formula; symmetry; system; functional; remark; result
amorphous InGaZnO4 (a-InGaZnO4); -; "Ga atom (with a share of the trapped electrons; neighbours O at 1.81, 1.86 and 1.92 Å; nearest metal In at 2.59 Å; 2.5 Å from the defect) at interstitial H (charge -1; as a hydroxyl; nearest metals Zn at 2.4 Å, Zn at 2.5 Å, Ga at 2.5 Å, Ga at 2.5 Å and In at 2.8 Å)"; r²SCAN; "such values missed their lab check; a learned potential made the glass; metals trap two of the electrons, and in HSE06 such forms are almost never as stable as charge +1; the sign means little, as η is near 1"; "⁷¹Ga quadrupolar coupling constant C_Q 22.5 MHz; electric field gradient asymmetry parameter 0.92"
gaseous Sn(SiH3); -; name: (silyl)tin; ωB97M-V without VV10//ωB97X-D3(BJ); not checked against measurements; average static electronic dipole polarizability 12.7 Å3
substitutional F on the O site in amorphous In-Ga-O (In:Ga = 1:5); -; O site, first coordination shell in the undefected structure: 2 Ga (1.82, 1.85 Å) + 1 In (2.13 Å); HISS; "a learned potential made the glass; not checked against measurements; one site in one model"; "O vacancy filling energy relative to ½F2 (q = 0 empty, q = +1 filled, EF at the CBM, negative if exothermic) -4.01 eV; O vacancy filling energy relative to ½F2 (q = +2 empty, q = +1 filled, EF at the CBM, negative if exothermic) -6.61 eV"
Au3Cd; Pm-3m, #221; -; HSE06; not checked against measurements; ρλ at constant λ 8.89 ×10⁻¹⁶ Ω m²
amorphous SiO2 of ordinary density, built by bond switching; -; one CH4 molecule, at one cell's lowest site, centred 3.34 Å from the nearest atom of the undisturbed glass, closest contact H to O 2.93 Å, at rest; r2SCAN+rVV10; the glass is a bond-switching model; "harmonic vibrational frequency of the guest's highest mode with the glass atoms frozen 3130 1/cm; 2nd highest guest harmonic frequency in the frozen-host approximation 3130 1/cm; 3rd highest harmonic frequency of the guest (host atoms fixed) 3110 1/cm; 4th highest harmonic vibrational wavenumber of the guest in the rigid glass 3000 1/cm; 5th highest harmonic vibrational wavenumber of the guest in the rigid glass 1540 1/cm; 6th highest harmonic vibrational wavenumber of the guest in the rigid glass 1540 1/cm"
CH3C(CH)C(CH2)CH3 + O → CH3C(CH)C(CH)CH3 + OH reaction with all species adsorbed on Ru(10-11); -; -; harmonic transition-state theory on rev-vdW-DF2; this method missed its lab check on barriers; "log10 of the forward rate constant in s⁻¹ at 200 °C, per site at unit coverages 1.1; log10 of the forward rate constant in s⁻¹ at 300 °C, per site at unit coverages 3.3; log10 of the forward rate constant in s⁻¹ at 400 °C, per site at unit coverages 4.9; base-10 logarithm of the per-site reverse rate constant in s⁻¹ at 300 °C and unit coverages 3.1"
a shorted capacitor of wurtzite GaN (0001) between RuAl(110) electrodes; -; 8 cation planes thick, CsCl-type RuAl strained to fit the film, abrupt single-domain model; r2SCAN+rVV10; "not checked against measurements; the electrode is strained by up to 7.6%"; internal electric field along the film normal (positive along the polarization) 2.2 MV/cm
Li2PdGa; F-43m; r2SCAN structure; r²SCAN; -; Fermi velocity averaged over the Fermi surface 9.73 ×10⁵ m/s
La3GaBr3; Pm-3m, #221; relaxed using the r2SCAN functional; GGA-PBEsol; without dispersion, so weakly bound layers or chains may lie too far apart; "areal ballistic conductance for transport normal to the (001) plane 0.156 ×10¹⁵ S/m²; areal ballistic conductance for transport normal to the (110) plane 0.155 ×10¹⁵ S/m²; areal ballistic conductance for transport normal to the (111) plane 0.156 ×10¹⁵ S/m²"
gas-phase reaction SnH2(NHMe2) → SnH2 + HNMe2; -; -; PBE0-D3(BJ); not checked against measurements; "reaction enthalpy for bond cleavage at 298 K 106.4 kJ mol⁻¹; reaction entropy at 298 K and 1 bar 149 J/(mol K)"
a-InGaZnO (In:Ga:Zn = 1:1:4); -; nearest metal to an H on metal at an O vacancy holding one H (charge +1); LAK ΔSCF on r2SCAN geometries; "not checked against measurements; a learned potential made the glass; without the cell's charged background, about 0.2 eV higher per unit of positive charge; some sites include a lasting rearrangement of the glass"; "average Ga 2p chemical shift at 5 gallium sites from the mean gallium binding energy in the defect-free film 0.31 eV; min. ΔBE(Ga 2p) (5 Ga sites, vs. mean Ga BE of the defect-free film) 0.05 eV; highest Ga 2p core-level shift among 5 Ga sites, relative to the mean Ga 2p binding energy of the defect-free film 0.59 eV; average Zn 2p chemical shift at 6 zinc sites from the mean zinc binding energy in the defect-free film 0.33 eV; min. ΔBE(Zn 2p) (6 Zn sites, vs. mean Zn BE of the defect-free film) 0.09 eV; highest Zn 2p core-level shift among 6 Zn sites, relative to the mean Zn 2p binding energy of the defect-free film 0.62 eV"
amorphous Si3N4, surface groups: 4.3 NH2/nm² + 4.3 NH/nm²; -; "reaction [C6H5S]* + Ru(tmm)(CO)3 → [C6H5S]Ru(tmm)(CO)2* + CO (Ru(tmm)(CO)3 = tricarbonyl(trimethylenemethane)ruthenium) at a full inhibitor layer of benzenethiol (bound by PhSH + NH2* → C6H5S* + NH3; 3.4 per nm²), supercell area of 1.16 nm²"; HSE06-D3(BJ)//r2SCAN+rVV10; "not checked against measurements; its edge-sharing tetrahedra may be unusually reactive; one patch of a glass that a learned potential made; the slab has a lower form"; "reaction energy with the products still adsorbed, referenced to the separated reactants 2.09 eV; reaction energy from the separated reactants to the separated products 2.08 eV"